Compound & Space group & System & Functional & Result \\
\hline
Ga1 Sn2 Zr1 & I4/mmm, no. 139 & - & DFT-r2SCAN & lowest optical phonon frequency at Γ (imaginary shown as negative) 72.98 cm^-1 \\
Pb4Hg2S3Se3 & C2/m & - & DFT-r2SCAN & lowest optical phonon frequency at Γ (imaginary shown as negative) -66.74 cm^-1 \\
Al2 As3 In3 N2 & R3m, no. 160 & - & SevenNet-l3i5 (machine-learned potential) & lowest optical phonon frequency at Γ (imaginary shown as negative) 27.27 cm^-1 \\
MgCu2In2S5 & Cm & +3% biaxial strain in the (010) plane & DFT-r2SCAN & lowest optical phonon frequency at Γ (imaginary shown as negative) 49.92 cm^-1 \\
YScSi2 & Amm2 & - & DFT-PBEsol & lowest optical phonon frequency at Γ (imaginary shown as negative) 171.2 cm^-1 \\
Be1 S1 & P-3m1, no. 164 & (0001) in-plane biaxial strain of -3% & r²SCAN+D3(BJ) & lowest optical phonon frequency at Γ (imaginary shown as negative) 176.2 cm^-1 \\
ScPtCuZn & F-43m & - & MACE-MPA-0 (machine-learned potential) & lowest optical phonon frequency at Γ (imaginary shown as negative) 87.25 cm^-1 \\
Ca5 Mg1 S6 & C2/m, no. 12 & - & DFT-r2SCAN & lowest optical phonon frequency at Γ (imaginary shown as negative) 147.4 cm^-1; mean electronic dielectric constant ε∞ 4.664; polarization-averaged long-wavelength refractive index 2.160 \\
CaSnO3 & Pnma & - & DFT-r2SCAN & lowest optical phonon frequency at Γ (imaginary shown as negative) 102.5 cm^-1; mean electronic dielectric constant ε∞ 3.935; polarization-averaged long-wavelength refractive index 1.984 \\
Cu1 Pd5 Ti2 & I4/mmm, no. 139 & (001) in-plane biaxial strain of -3.6% & EAM (force field) & lowest optical phonon frequency at Γ (imaginary shown as negative) 36.20 cm^-1 \\
Ge3 Pb1 Si3 Sn1 & Pm, no. 6 & (001) in-plane biaxial strain of +1.6% & DFT (LDA) & lowest optical phonon frequency at Γ (imaginary shown as negative) 46.05 cm^-1 \\
Br1 Cl1 Ge1 H2 O2 Sr1 & Cm, no. 8 & - & DFT-r2SCAN & lowest optical phonon frequency at Γ (imaginary shown as negative) -198.5 cm^-1; mean electronic dielectric constant ε∞ 3.643; polarization-averaged long-wavelength refractive index 1.909 \\